First-principles data

Co1 Mg2 O4 (Fd-3m, no. 227), neutral Mg-site vacancy, 28 atoms/cell by DFT (PBE) -> mean outward displacement of first-shell atoms from the defect site 0.140 Å, maximum change in position of a host atom 0.164 Å
Ir1 Ru1 (P-6m2, no. 187), neutral Ir-on-Ru antisite defect, 36 atoms/cell by DFT-LDA -> mean outward displacement of first-shell atoms from the defect site 0.012 Å, maximum change in position of a host atom 0.013 Å
Al1 C1 Nb1 Ti1 (P-3m1, no. 164), neutral Nb-on-Ti antisite defect, 32 atoms/cell by DFT (PBEsol) -> mean outward displacement of first-shell atoms from the defect site 0.018 Å, maximum change in position of a host atom 0.026 Å
In2Al3As5 (Cm), neutral As-on-Al antisite (site 3 of 3), 30-atom cell by r2SCAN meta-GGA -> mean outward displacement of first-shell atoms from the defect site 0.139 Å, maximum change in position of a host atom 0.177 Å
Al2 As1 P1 (Cm, no. 8), neutral Al-site vacancy (site 2 of 6), 48 atoms/cell by DFT (PBEsol) -> mean outward displacement of first-shell atoms from the defect site -0.237 Å, maximum change in position of a host atom 0.341 Å
In4 S2 Se1 Te1 (P3m1, no. 156), neutral Te-site vacancy, 32 atoms/cell by PBE+D3(BJ) -> mean outward displacement of first-shell atoms from the defect site -0.345 Å, maximum change in position of a host atom 0.362 Å
Al3 As2 Ga1 N2 (R3m, no. 160), neutral Al-on-Ga antisite defect, 32 atoms/cell by DFT (PBEsol) -> mean outward displacement of first-shell atoms from the defect site -0.019 Å, maximum change in position of a host atom 0.032 Å
C4 Si2 Ta3 Ti3 (P3m1, no. 156), neutral C-site vacancy (site 3 of 4), 48 atoms/cell by DFT (PBE) -> mean outward displacement of first-shell atoms from the defect site 0.047 Å, maximum change in position of a host atom 0.048 Å